Relaxed structures from a DFT study of B on Be's site next to Li on Be's site in BeO (P63mc)

They can include metastable forms and reference structures, such as a clean host or a free molecule. Learned potentials proposed many of the starting structures, and made any amorphous part.

A periodic cell (BBe148LiO150, charge +1, net moment 1 μB), relaxed in HSE06:
300
Lattice="13.4213 0 0 -6.7107 11.6232 0 0 0 13.0724" pbc="T T T"
Be 0.013 1.518 0.017
Be 2.664 1.533 0.012
Be 5.364 1.548 0.005
Be 10.737 1.55 0.005
Be 8.05 1.551 0.002
Be -1.367 3.889 0.013
Be 4.059 3.912 0.006
Be 9.391 3.874 0
Be -2.703 6.199 0.005
Be -0.042 6.158 0.015
Be 8.061 6.197 0.003
Be -4.025 8.523 0.002
Be -1.355 8.516 0.003
Be 6.727 8.521 0.002
Be 4.123 8.577 0.046
Be -5.363 10.837 0.003
Be -2.69 10.849 0.001
Be -0.022 10.861 0.01
Be 2.688 10.863 0.01
Be 5.392 10.862 0.006
Be 1.254 8.564 0.055
O 1.33 3.872 1.505
O 0 1.546 1.646
O 8.051 1.549 1.646
O 10.736 1.548 1.647
O 2.68 1.553 1.64
O 5.365 1.55 1.647
O -1.346 3.873 1.642
O 4.021 3.882 1.639
O 6.708 3.874 1.643
O 9.394 3.873 1.644
O -2.687 6.198 1.649
O -0.007 6.195 1.647
O 5.372 6.202 1.649
O 8.055 6.2 1.649
O -4.025 8.524 1.646
O -1.342 8.521 1.645
O 6.713 8.525 1.647
O -5.367 10.848 1.646
O -0.002 10.849 1.646
O 2.683 10.848 1.647
O -2.685 10.85 1.644
O 5.37 10.85 1.645
O 1.333 8.528 1.656
O 4.033 8.53 1.653
O 2.678 6.223 1.767
Be 1.343 0.767 2.187
Be 4.031 0.772 2.182
Be 6.709 0.779 2.184
Be 9.391 0.778 2.184
Be 12.072 0.771 2.186
Be -0.027 3.085 2.168
Be 2.707 3.093 2.16
Be 5.37 3.103 2.18
Be 8.049 3.1 2.179
Be 10.725 3.096 2.183
Be -1.353 5.427 2.19
Be 4.019 5.447 2.194
Be 6.71 5.426 2.181
Be 9.39 5.424 2.184
Be 1.35 5.471 2.186
Be -2.689 7.748 2.184
Be -0.01 7.748 2.194
Be 2.687 7.746 2.215
Be 5.378 7.742 2.19
Be 8.055 7.747 2.183
Be -4.025 10.071 2.182
Be -1.345 10.073 2.183
Be 1.34 10.083 2.194
Be 4.028 10.08 2.193
Be 6.714 10.07 2.184
O 1.342 0.775 3.822
O 4.023 0.777 3.822
O 6.708 0.776 3.825
O 9.394 0.776 3.825
O 12.079 0.777 3.824
O 0.005 3.103 3.799
O 2.672 3.108 3.796
O 5.364 3.1 3.822
O 8.051 3.1 3.824
O 10.737 3.099 3.823
O -1.347 5.423 3.825
O 1.329 5.41 3.822
O 4.034 5.423 3.843
O 6.711 5.424 3.827
O 9.394 5.423 3.827
O -2.685 7.749 3.826
O -0.001 7.747 3.83
O 8.053 7.75 3.826
O 5.368 7.75 3.831
O -4.027 10.074 3.825
O -1.344 10.074 3.825
O 1.339 10.078 3.83
O 4.027 10.079 3.829
O 6.711 10.075 3.825
O 2.683 7.767 3.852
Be 0 1.549 4.353
Be 2.682 1.552 4.351
Be 5.367 1.552 4.358
Be 8.05 1.552 4.359
Be 10.734 1.551 4.36
Be -1.346 3.876 4.354
Be 1.339 3.874 4.359
Be 4.027 3.879 4.356
Be 6.709 3.876 4.358
Be 9.391 3.875 4.359
Be -2.69 6.2 4.361
Be -0.006 6.196 4.362
Be 2.685 6.2 4.351
Be 5.372 6.198 4.365
Be 8.052 6.199 4.359
Be -4.028 8.524 4.36
Be -1.346 8.524 4.361
Be 1.34 8.529 4.371
Be 4.029 8.529 4.37
Be 6.712 8.524 4.36
Be -5.368 10.846 4.36
Be -2.686 10.849 4.359
Be 5.371 10.85 4.361
Be -0.004 10.852 4.361
Be 2.683 10.852 4.363
O 0 1.552 5.996
O 2.683 1.552 5.995
O 5.366 1.551 6.003
O 8.051 1.55 6.004
O 10.736 1.55 6.004
O -1.342 3.873 5.997
O 1.34 3.873 6
O 4.022 3.873 6.001
O 6.709 3.874 6.003
O 9.394 3.874 6.004
O -2.685 6.199 6.005
O -0.002 6.198 6.005
O 2.681 6.199 6.004
O 5.368 6.199 6.01
O 8.053 6.199 6.004
O -4.026 8.525 6.005
O -1.344 8.524 6.005
O 1.338 8.526 6.014
O 4.027 8.526 6.013
O 6.712 8.526 6.004
O -2.685 10.85 6.004
O -0.003 10.85 6.005
O -5.368 10.85 6.003
O 2.683 10.85 6.005
O 5.37 10.851 6.004
Be 1.342 0.776 6.531
Be 4.025 0.776 6.533
Be 6.709 0.777 6.535
Be 9.393 0.777 6.535
Be 12.078 0.776 6.532
Be -0.004 3.098 6.529
Be 2.685 3.098 6.529
Be 5.368 3.1 6.534
Be 8.051 3.1 6.536
Be 10.735 3.1 6.534
Be -1.345 5.423 6.534
Be 1.342 5.426 6.531
Be 4.025 5.424 6.534
Be 6.712 5.423 6.536
Be 9.393 5.424 6.536
Be -2.686 7.749 6.536
Be -0.005 7.749 6.535
Be 2.684 7.747 6.533
Be 5.373 7.749 6.534
Be 8.054 7.749 6.536
Be -4.026 10.074 6.536
Be -1.344 10.075 6.536
Be 1.34 10.078 6.534
Be 4.027 10.078 6.534
Be 6.712 10.074 6.535
O 1.342 0.777 8.182
O 4.023 0.776 8.183
O 6.709 0.776 8.182
O 9.394 0.776 8.183
O 12.08 0.777 8.182
O -0.004 3.097 8.176
O 2.683 3.096 8.175
O 5.366 3.1 8.182
O 8.052 3.099 8.184
O 10.738 3.1 8.184
O -1.342 5.42 8.184
O 1.342 5.425 8.184
O 4.021 5.424 8.19
O 6.712 5.422 8.181
O 9.395 5.423 8.182
O -2.684 7.748 8.184
O -0.004 7.746 8.183
O 2.684 7.745 8.192
O 8.054 7.749 8.182
O 5.373 7.751 8.178
O -4.026 10.074 8.183
O -1.344 10.073 8.185
O 1.341 10.077 8.181
O 4.027 10.078 8.18
O 6.712 10.075 8.182
Be -0.001 1.548 8.706
Be 2.684 1.549 8.708
Be 5.367 1.55 8.711
Be 8.051 1.551 8.712
Be 10.736 1.55 8.711
Be -1.345 3.872 8.709
Be 1.34 3.869 8.684
Be 4.026 3.87 8.708
Be 6.71 3.875 8.714
Be 9.393 3.874 8.713
Be -2.688 6.198 8.711
Be -0.005 6.197 8.709
Be 2.683 6.192 8.714
Be 5.374 6.2 8.708
Be 8.054 6.199 8.712
Be -4.026 8.523 8.713
Be -1.346 8.524 8.713
Be 1.333 8.528 8.691
Be 4.038 8.529 8.691
Be 6.716 8.524 8.711
Be -5.367 10.848 8.71
Be -2.686 10.849 8.713
Be -0.004 10.852 8.709
Be 2.684 10.852 8.707
Be 5.372 10.851 8.708
O 1.336 3.862 10.327
O 5.379 6.206 10.347
O 1.334 8.528 10.345
O 4.036 8.531 10.343
O 5.366 1.547 10.36
O 8.052 1.548 10.362
O 10.738 1.548 10.362
O 0.001 1.553 10.367
O 2.68 1.557 10.37
O -1.334 3.867 10.372
O 4.013 3.861 10.359
O 6.706 3.873 10.364
O 9.397 3.872 10.363
O -2.684 6.197 10.36
O -0.003 6.192 10.365
O 2.671 6.199 10.413
O 8.057 6.199 10.359
O -4.023 8.524 10.361
O -1.339 8.52 10.366
O 6.715 8.527 10.361
O -0.001 10.848 10.361
O 2.684 10.847 10.36
O -5.367 10.851 10.361
O -2.684 10.851 10.364
O 5.372 10.853 10.361
Be 2.687 7.769 10.776
Be 1.343 0.769 10.889
Be 4.026 0.777 10.89
Be 6.709 0.776 10.889
Be 9.393 0.778 10.889
Be 12.078 0.777 10.888
Be 0.008 3.096 10.855
Be 2.666 3.108 10.856
Be 5.366 3.094 10.891
Be 8.051 3.099 10.891
Be 10.734 3.096 10.89
Be -1.355 5.422 10.891
Be 1.313 5.385 10.878
Be 4.063 5.411 10.906
Be 6.718 5.425 10.893
Be 9.393 5.423 10.892
Be -2.687 7.747 10.891
Be -0.004 7.741 10.884
Be 5.38 7.746 10.884
Be 8.057 7.747 10.891
Be -4.025 10.072 10.891
Be -1.344 10.073 10.89
Be 1.338 10.082 10.873
Be 4.033 10.084 10.874
Be 6.715 10.073 10.89
O 1.341 0.768 12.542
O 4.009 0.793 12.541
O 6.708 0.77 12.54
O 9.397 0.774 12.541
O 12.09 0.788 12.541
O 5.357 3.079 12.54
O 8.054 3.094 12.539
O 10.753 3.094 12.541
O 1.204 5.218 12.531
O -1.373 5.416 12.543
O 4.157 5.369 12.49
O 6.742 5.423 12.539
O 9.396 5.42 12.54
O -2.683 7.746 12.54
O 0.017 7.715 12.544
O 8.059 7.749 12.54
O 5.373 7.754 12.539
O 2.689 8.013 12.468
O -4.024 10.073 12.54
O -1.342 10.069 12.542
O 1.344 10.073 12.535
O 4.034 10.09 12.535
O 6.714 10.075 12.541
O 0.084 3.115 12.579
O 2.555 3.166 12.57
B 1.304 3.862 13.059
Be 6.713 3.875 13.069
Li 2.672 6.107 13.065
Be 5.391 6.181 13.069

A periodic cell (BBe148LiO150), relaxed in HSE06:
300
Lattice="13.4213 0 0 -6.7107 11.6232 0 0 0 13.0724" pbc="T T T"
Be 0.012 1.519 0.016
Be 2.663 1.534 0.011
Be 5.367 1.548 0.005
Be 8.05 1.55 0
Be 10.737 1.549 0.003
Be -1.361 3.894 0.012
Be 4.059 3.915 0.006
Be 9.393 3.876 -0.001
Be -2.696 6.203 0.003
Be -0.021 6.173 0.008
Be 8.057 6.199 0.001
Be -4.026 8.522 0
Be -5.368 10.834 0.002
Be -2.687 10.847 -0.001
Be -0.003 10.855 0.002
Be 5.372 10.853 0.001
O 1.331 3.866 1.508
O 0 1.545 1.647
O 2.68 1.55 1.642
O 5.365 1.548 1.65
O 10.737 1.55 1.647
O 8.051 1.55 1.647
O -1.344 3.873 1.643
O 4.024 3.873 1.644
O 6.708 3.874 1.644
O 9.395 3.874 1.645
O -2.686 6.199 1.649
O -0.003 6.195 1.646
O 5.371 6.199 1.65
O 8.055 6.2 1.649
O -4.025 8.524 1.647
O -1.341 8.522 1.645
O 4.028 8.529 1.649
O 6.712 8.524 1.647
O -5.368 10.847 1.647
O -2.686 10.849 1.645
O -0.004 10.851 1.65
O 2.683 10.851 1.646
O 5.371 10.852 1.648
O 1.34 8.528 1.651
O 2.682 6.2 1.791
Be 1.342 0.765 2.186
Be 4.031 0.771 2.18
Be 6.71 0.774 2.181
Be 9.391 0.771 2.179
Be 12.071 0.767 2.183
Be -0.024 3.085 2.166
Be 2.707 3.093 2.159
Be 5.369 3.101 2.179
Be 8.048 3.1 2.178
Be 10.727 3.096 2.181
Be -1.346 5.431 2.185
Be 4.014 5.444 2.193
Be 6.705 5.428 2.177
Be 9.391 5.426 2.181
Be 1.358 5.469 2.184
Be 2.687 7.738 2.19
Be 5.361 7.747 2.174
Be 8.05 7.748 2.179
Be -2.684 7.75 2.179
Be 0.007 7.755 2.176
Be -4.026 10.07 2.18
Be -1.34 10.072 2.178
Be 1.342 10.07 2.178
Be 4.024 10.067 2.177
Be 6.708 10.068 2.179
O 1.341 0.773 3.823
O 4.023 0.776 3.823
O 6.709 0.776 3.827
O 9.394 0.777 3.825
O 12.079 0.777 3.825
O 0.005 3.101 3.8
O 2.673 3.105 3.799
O 5.367 3.098 3.825
O 8.052 3.1 3.824
O 10.737 3.099 3.823
O -1.347 5.423 3.825
O 1.325 5.406 3.829
O 4.04 5.417 3.85
O 6.713 5.424 3.827
O 9.394 5.423 3.827
O -2.685 7.748 3.826
O 0 7.746 3.826
O 5.368 7.749 3.829
O 8.053 7.749 3.826
O -4.027 10.073 3.825
O -1.344 10.073 3.825
O 1.34 10.077 3.828
O 4.027 10.077 3.827
O 6.71 10.074 3.826
O 2.683 7.764 3.852
Be 2.686 6.201 4.344
Be -0.001 1.547 4.352
Be 10.734 1.549 4.358
Be 2.682 1.551 4.351
Be 5.368 1.55 4.357
Be 8.051 1.55 4.358
Be -1.345 3.876 4.353
Be 1.339 3.875 4.36
Be 4.028 3.878 4.357
Be 6.709 3.876 4.357
Be 9.392 3.875 4.358
Be -2.688 6.2 4.359
Be -0.004 6.198 4.36
Be 5.37 6.199 4.364
Be 8.051 6.199 4.358
Be -4.028 8.522 4.358
Be -1.341 8.523 4.357
Be 1.344 8.527 4.364
Be 4.025 8.526 4.364
Be 6.707 8.521 4.357
Be -5.37 10.844 4.358
Be -2.685 10.847 4.358
Be 0 10.848 4.358
Be 2.683 10.847 4.357
Be 5.367 10.846 4.358
O 5.367 1.549 6.003
O -0.001 1.551 5.997
O 2.683 1.551 5.996
O 8.052 1.55 6.004
O 10.736 1.55 6.004
O -1.342 3.873 5.998
O 1.34 3.871 6.002
O 4.023 3.87 6.003
O 6.709 3.874 6.004
O 9.394 3.874 6.004
O -2.685 6.198 6.005
O -0.002 6.198 6.005
O 2.681 6.197 6.002
O 5.37 6.199 6.011
O 8.053 6.199 6.004
O -4.026 8.524 6.004
O -1.344 8.524 6.004
O 1.338 8.525 6.011
O 4.028 8.526 6.011
O 6.712 8.524 6.003
O -5.369 10.849 6.004
O -2.685 10.849 6.004
O -0.002 10.849 6.004
O 2.683 10.85 6.004
O 5.369 10.85 6.004
Be 1.342 0.774 6.532
Be 4.026 0.775 6.534
Be 6.71 0.775 6.536
Be 9.393 0.774 6.536
Be 12.078 0.774 6.534
Be -0.003 3.098 6.531
Be 2.685 3.098 6.532
Be 5.367 3.1 6.536
Be 8.051 3.099 6.537
Be 10.735 3.099 6.535
Be -1.342 5.424 6.535
Be 1.344 5.428 6.534
Be 4.023 5.426 6.537
Be 6.71 5.424 6.538
Be 9.393 5.424 6.537
Be -2.685 7.749 6.537
Be -0.001 7.75 6.538
Be 2.684 7.747 6.538
Be 5.369 7.75 6.538
Be 8.052 7.749 6.536
Be -4.027 10.072 6.536
Be -1.342 10.073 6.536
Be 1.341 10.074 6.538
Be 4.025 10.073 6.538
Be 6.709 10.072 6.536
O 1.341 0.776 8.182
O 4.023 0.775 8.183
O 6.709 0.776 8.182
O 9.394 0.777 8.183
O 12.08 0.776 8.182
O -0.004 3.097 8.176
O 2.683 3.095 8.175
O 5.368 3.099 8.182
O 8.052 3.1 8.184
O 10.738 3.1 8.184
O -1.342 5.421 8.184
O 1.342 5.425 8.183
O 4.023 5.423 8.188
O 6.713 5.422 8.181
O 9.395 5.423 8.183
O -2.685 7.748 8.183
O -0.004 7.746 8.183
O 2.684 7.746 8.188
O 8.054 7.749 8.182
O 5.371 7.751 8.179
O -4.027 10.073 8.183
O -1.344 10.073 8.183
O 1.341 10.077 8.181
O 4.026 10.078 8.181
O 6.711 10.074 8.182
Be -0.002 1.548 8.709
Be 2.684 1.549 8.711
Be 8.051 1.55 8.715
Be 10.735 1.549 8.713
Be 5.368 1.55 8.714
Be -1.344 3.874 8.712
Be 1.341 3.874 8.689
Be 4.026 3.874 8.712
Be 6.709 3.876 8.717
Be 9.393 3.875 8.715
Be -2.686 6.199 8.714
Be 0.001 6.199 8.715
Be 2.685 6.201 8.737
Be 5.37 6.201 8.714
Be 8.052 6.199 8.715
Be -4.027 8.522 8.715
Be -1.342 8.523 8.717
Be 1.341 8.525 8.715
Be 4.028 8.525 8.715
Be 6.71 8.523 8.716
Be -5.369 10.846 8.713
Be -2.684 10.847 8.715
Be 0 10.849 8.715
Be 2.683 10.848 8.716
Be 5.368 10.847 8.714
O 1.337 3.861 10.329
O 5.379 6.204 10.347
O 1.33 8.532 10.348
O 4.037 8.533 10.347
O 5.365 1.547 10.359
O 8.051 1.55 10.362
O 0.001 1.554 10.367
O 2.679 1.556 10.37
O 10.738 1.55 10.362
O -1.333 3.868 10.372
O 4.014 3.857 10.357
O 6.706 3.873 10.364
O 9.397 3.873 10.364
O -2.683 6.197 10.361
O 0 6.191 10.366
O 2.674 6.192 10.397
O 8.057 6.199 10.359
O -4.024 8.524 10.361
O -1.342 8.522 10.364
O 6.716 8.527 10.36
O -5.367 10.85 10.361
O -2.686 10.851 10.363
O -0.005 10.852 10.359
O 2.684 10.851 10.362
O 5.373 10.855 10.36
Be 1.342 0.768 10.891
Be 4.026 0.777 10.892
Be 6.708 0.774 10.894
Be 9.392 0.774 10.894
Be 12.077 0.774 10.892
Be 0.012 3.099 10.859
Be 2.667 3.11 10.859
Be 5.363 3.096 10.895
Be 8.05 3.099 10.894
Be 10.736 3.096 10.892
Be -1.346 5.427 10.894
Be 1.333 5.395 10.886
Be 4.049 5.418 10.915
Be 6.712 5.428 10.897
Be 9.394 5.425 10.894
Be -2.683 7.749 10.894
Be 0.008 7.747 10.894
Be 5.366 7.749 10.893
Be 8.053 7.749 10.894
Be 2.685 7.778 10.915
Be -4.026 10.071 10.892
Be -1.341 10.073 10.893
Be 1.338 10.075 10.896
Be 4.028 10.075 10.896
Be 6.71 10.071 10.893
O 1.341 0.767 12.543
O 4.008 0.792 12.542
O 6.703 0.779 12.541
O 9.397 0.785 12.54
O 12.093 0.795 12.541
O 5.359 3.075 12.542
O 8.055 3.098 12.54
O 10.754 3.099 12.541
O 1.217 5.216 12.537
O -1.367 5.419 12.544
O 4.16 5.352 12.492
O 6.743 5.423 12.54
O 9.398 5.423 12.541
O -2.683 7.748 12.541
O 0.013 7.721 12.54
O 5.371 7.752 12.536
O 8.057 7.751 12.54
O 2.682 7.905 12.491
O -4.026 10.073 12.54
O -1.345 10.073 12.54
O 1.324 10.105 12.54
O 4.044 10.11 12.539
O 6.714 10.076 12.54
O 0.085 3.116 12.579
O 2.556 3.159 12.571
B 1.31 3.87 13.059
Be 6.709 3.877 13.068
Li 2.693 6.208 13.054
Be 5.375 6.187 13.062
Be -1.333 8.516 13.07
Be 1.364 8.541 13.065
Be 4.011 8.538 13.061
Be 6.704 8.519 13.07
Be 2.684 10.852 13.068

A periodic cell (BBe148LiO150, charge -2), relaxed in HSE06:
300
Lattice="13.4213 0 0 -6.7107 11.6232 0 0 0 13.0724" pbc="T T T"
Be 10.776 1.548 -0.001
Be 5.323 1.552 -0.001
Be 8.052 1.553 0
Be 4.024 3.936 0.017
Be 6.701 3.87 0
Be 5.365 6.212 -0.001
Be 8.052 6.192 0
Be -4.021 8.512 0.002
Be 6.704 8.513 0.001
Be -5.372 10.782 0.001
Be -2.693 10.879 0
Be 0.305 1.639 0.134
Be 2.359 1.62 0.177
B 1.337 3.156 0.238
O 1.205 3.91 1.513
O 8.054 1.548 1.65
O -1.365 3.869 1.648
O 6.742 3.873 1.645
O 9.398 3.87 1.647
O 4.152 3.952 1.597
O -2.688 6.196 1.646
O -0.019 6.223 1.633
O 2.688 6.203 1.629
O 5.388 6.225 1.646
O 8.058 6.193 1.647
O -1.342 8.517 1.649
O 1.342 8.528 1.641
O 4.027 8.524 1.648
O 0.003 10.846 1.648
O 2.683 10.848 1.648
O 2.7 1.323 1.695
O -0.037 1.496 1.746
O 5.371 1.545 1.653
O 10.728 1.543 1.657
O -4.026 8.503 1.651
O 6.709 8.509 1.652
O -5.389 10.786 1.659
O -2.661 10.793 1.654
O 5.358 10.829 1.657
Be 1.33 5.41 2.074
Be 1.352 0.727 2.226
Be 4.031 0.728 2.183
Be 6.702 0.779 2.174
Be 9.392 0.774 2.176
Be 12.062 0.752 2.194
Be -0.015 3.077 2.188
Li 2.694 3.06 2.182
Be 5.362 3.113 2.161
Be 8.057 3.097 2.176
Be 10.736 3.092 2.174
Be -1.336 5.421 2.163
Be 4.039 5.415 2.156
Be 6.709 5.42 2.17
Be 9.397 5.418 2.174
Be -2.681 7.742 2.175
Be 0 7.745 2.166
Be 2.682 7.736 2.162
Be 5.368 7.747 2.178
Be 8.052 7.741 2.177
Be -4.024 10.061 2.176
Be -1.336 10.058 2.177
Be 1.342 10.072 2.172
Be 4.023 10.067 2.176
Be 6.701 10.055 2.183
O 6.714 0.771 3.83
O 9.39 0.77 3.831
O -0.002 3.095 3.836
O 5.371 3.095 3.831
O 8.055 3.096 3.829
O 10.735 3.093 3.831
O -1.344 5.419 3.82
O 1.34 5.404 3.787
O 4.028 5.421 3.824
O 6.711 5.42 3.825
O 9.395 5.419 3.825
O -2.682 7.742 3.826
O 0.003 7.744 3.821
O 2.681 7.743 3.818
O 5.366 7.746 3.83
O 8.052 7.742 3.828
O -4.025 10.062 3.835
O -1.335 10.063 3.833
O 1.342 10.07 3.825
O 4.02 10.066 3.831
O 6.703 10.061 3.839
O 1.336 0.749 3.873
O 4.042 0.755 3.854
O 12.061 0.759 3.854
O 2.684 3.088 3.987
Be 0.013 6.183 4.331
Be 2.677 6.178 4.328
Be 1.343 8.517 4.347
Be 0 1.54 4.361
Be 5.363 1.549 4.357
Be 8.049 1.546 4.357
Be 10.733 1.544 4.364
Be 2.689 1.553 4.375
Be -1.337 3.869 4.354
Be 1.36 3.86 4.366
Be 4.01 3.859 4.366
Be 6.703 3.867 4.352
Be 9.395 3.869 4.356
Be -2.68 6.193 4.351
Be 5.36 6.19 4.35
Be 8.05 6.192 4.354
Be -4.025 8.518 4.356
Be -1.337 8.517 4.354
Be 4.02 8.515 4.352
Be 6.707 8.516 4.359
Be -5.37 10.837 4.372
Be -2.681 10.844 4.363
Be 0 10.846 4.356
Be 2.682 10.845 4.356
Be 5.363 10.84 4.366
O -0.003 1.548 6.016
O 2.685 1.528 6.042
O 5.37 1.549 6.015
O 8.052 1.549 6.008
O 10.733 1.549 6.012
O -1.348 3.873 6.004
O 1.326 3.883 6.03
O 4.042 3.882 6.031
O 6.714 3.873 6.006
O 9.394 3.873 6.005
O -2.685 6.197 6
O 0 6.2 5.99
O 2.681 6.197 5.991
O 5.371 6.199 6.002
O 8.053 6.195 6.003
O -4.026 8.516 6.005
O -1.342 8.521 6.003
O 1.342 8.525 5.998
O 4.025 8.522 6.002
O 6.71 8.517 6.006
O -5.371 10.835 6.02
O -2.682 10.839 6.014
O 0 10.848 6.006
O 2.683 10.848 6.006
O 5.366 10.843 6.013
Be 1.343 0.771 6.549
Be 4.024 0.772 6.55
Be 6.707 0.776 6.54
Be 9.394 0.775 6.541
Be 12.08 0.775 6.543
Be -0.001 3.101 6.543
Be 2.684 3.098 6.526
Be 5.368 3.101 6.544
Be 8.051 3.099 6.537
Be 10.737 3.099 6.538
Be -1.339 5.423 6.528
Be 1.34 5.425 6.534
Be 4.025 5.423 6.534
Be 6.708 5.421 6.533
Be 9.396 5.422 6.534
Be -2.683 7.746 6.533
Be 0.001 7.746 6.527
Be 2.682 7.744 6.527
Be 5.366 7.745 6.533
Be 8.053 7.745 6.535
Be -4.024 10.068 6.541
Be -1.342 10.072 6.539
Be 1.341 10.073 6.536
Be 4.025 10.072 6.539
Be 6.708 10.068 6.541
O 1.339 0.773 8.193
O 4.027 0.775 8.195
O 6.712 0.777 8.185
O 9.395 0.778 8.186
O 12.078 0.777 8.186
O -0.005 3.103 8.184
O 2.684 3.105 8.182
O 5.372 3.101 8.189
O 8.054 3.101 8.184
O 10.735 3.101 8.182
O -1.344 5.429 8.17
O 1.341 5.441 8.172
O 4.028 5.433 8.177
O 6.712 5.425 8.179
O 9.395 5.424 8.18
O -2.684 7.749 8.178
O 8.053 7.747 8.18
O -0.001 7.758 8.171
O 2.684 7.76 8.171
O 5.368 7.751 8.177
O -4.023 10.068 8.18
O -1.342 10.077 8.183
O 1.342 10.079 8.181
O 4.025 10.078 8.183
O 6.706 10.069 8.181
Be 0.001 1.556 8.731
Be 2.682 1.561 8.733
Be 5.364 1.552 8.728
Be 8.052 1.551 8.722
Be 10.742 1.552 8.726
Be -1.341 3.88 8.715
Be 1.344 3.89 8.713
Be 4.022 3.88 8.717
Be 6.709 3.875 8.72
Be 9.396 3.874 8.718
Be -2.682 6.2 8.713
Be -0.001 6.208 8.712
Be 2.685 6.209 8.712
Be 5.367 6.201 8.714
Be 8.052 6.198 8.715
Be -4.026 8.523 8.716
Be -1.342 8.529 8.715
Be 1.342 8.528 8.713
Be 4.026 8.529 8.715
Be 6.709 8.523 8.716
Be -5.369 10.842 8.712
Be -2.687 10.854 8.727
Be -0.002 10.853 8.72
Be 2.685 10.853 8.72
Be 5.371 10.854 8.725
O -1.347 3.889 10.349
O 1.341 3.91 10.333
O -0.02 6.224 10.334
O 2.7 6.227 10.333
O -5.368 10.823 10.335
O 0.006 1.565 10.362
O 2.675 1.571 10.372
O 5.368 1.557 10.36
O 8.054 1.555 10.362
O 10.74 1.558 10.363
O 4.027 3.889 10.354
O 6.713 3.879 10.359
O 9.396 3.878 10.36
O -2.69 6.204 10.354
O 5.378 6.207 10.351
O 8.054 6.198 10.358
O -4.028 8.517 10.356
O -1.35 8.536 10.353
O 1.341 8.537 10.354
O 4.034 8.537 10.353
O 6.713 8.518 10.355
O -2.693 10.851 10.361
O -0.003 10.857 10.361
O 2.687 10.857 10.361
O 5.376 10.854 10.362
Be 1.342 0.75 10.888
Be 4.009 0.792 10.94
Be 6.702 0.785 10.905
Be 9.402 0.785 10.903
Be 12.099 0.791 10.94
Be 0.02 3.138 10.881
Be 2.661 3.148 10.906
Be 5.358 3.105 10.9
Be 8.052 3.103 10.897
Be 10.748 3.105 10.899
Be -1.336 5.438 10.893
Be 4.022 5.442 10.891
Be 6.708 5.426 10.896
Be 9.397 5.426 10.895
Be 1.342 5.466 10.927
Be 8.053 7.747 10.895
Be -2.684 7.752 10.893
Be -0.004 7.761 10.896
Be 2.687 7.761 10.897
Be 5.369 7.753 10.893
Be -4.027 10.071 10.899
Be -1.351 10.086 10.901
Be 1.341 10.084 10.897
Be 4.035 10.086 10.901
Be 6.711 10.07 10.897
O 1.329 0.603 12.47
O 4.047 0.763 12.533
O 6.715 0.786 12.542
O 9.396 0.787 12.543
O 12.069 0.771 12.546
O 5.363 3.109 12.526
O 8.057 3.104 12.538
O 10.752 3.112 12.539
O 0.012 3.214 12.489
O 2.655 3.259 12.526
O 6.713 5.426 12.538
O 9.395 5.424 12.538
O -1.353 5.455 12.531
O 4.042 5.477 12.516
O 1.34 5.642 12.465
O -2.686 7.749 12.537
O 8.053 7.738 12.54
O -0.021 7.806 12.53
O 2.704 7.809 12.531
O 5.372 7.756 12.534
O -4.018 10.037 12.54
O 6.697 10.035 12.537
O -1.343 10.083 12.537
O 1.343 10.095 12.537
O 4.03 10.088 12.54
Be 0.028 6.223 13.04
Be 2.659 6.219 13.036
Be -1.319 3.912 13.07
Be 9.405 3.871 13.07
Be -2.679 6.205 13.069
Be -1.346 8.542 13.069
Be 1.342 8.538 13.059
Be 4.032 8.543 13.069
Be -0.007 10.861 13.069
Be 2.69 10.861 13.069
Be 5.379 10.878 13.07
